## SnSiO4 [Cmmm], -1% biaxial strain in the (001) plane
PET-OMat-S (machine-learned potential) results
strain energy E_s: 2.467 meV atom⁻¹
average in-plane stress (σ_xx + σ_yy)/2 (tensile > 0): -3.943 GPa

## CdZn5O6 [P3m1], -0.5% biaxial strain in the (0001) plane
DFT (PBE) results
strain energy E_s: 0.303 meV atom⁻¹
average in-plane stress (σ_xx + σ_yy)/2 (tensile > 0): -0.942 GPa

## tetragonal SrTiO3 [I4/mcm], -3% biaxial strain in the (001) plane, other dimensions held
rigid-ion Morse (force field) results
remark: doubtful
strain energy E_s: 28.79 meV atom⁻¹
average in-plane stress (σ_xx + σ_yy)/2 (tensile > 0): -13.86 GPa

## YNbO4 [I-4m2], +1.2% biaxial strain in the (100) plane
DFT (PBEsol) results
strain energy E_s: 3.537 meV atom⁻¹
average in-plane stress (σ_xx + σ_yy)/2 (tensile > 0): 3.417 GPa

## Pt2Pd2GeSi3 [Pm], -0.8% biaxial strain in the (001) plane
PET-MAD-S 1.6 (machine-learned potential) results
strain energy E_s: 1.503 meV atom⁻¹
average in-plane stress (σ_xx + σ_yy)/2 (tensile > 0): -1.981 GPa

## Cr6CdGe [Pm-3], +1.6% biaxial strain in the (001) plane, other dimensions held
MACE-MPA-0 (machine-learned potential) results
strain energy E_s: 7.742 meV atom⁻¹
average in-plane stress (σ_xx + σ_yy)/2 (tensile > 0): 5.649 GPa

## MnP-type NiSi [Pnma], +1% uniaxial strain along [010]
GFN1-xTB (tight binding) results
remark: doubtful: it relaxed to a cell whose proportions differ from the given one's by over 8%
strain energy E_s: 0.367 meV atom⁻¹
longitudinal stress in uniaxial tension (+) or compression (−): 0.478 GPa

## W5Ge3Si7 [Fmm2], +1.5% biaxial strain in the (001) plane
MACE-MPA-0 (machine-learned potential) results
strain energy E_s: 10.77 meV atom⁻¹
average in-plane stress (σ_xx + σ_yy)/2 (tensile > 0): 7.951 GPa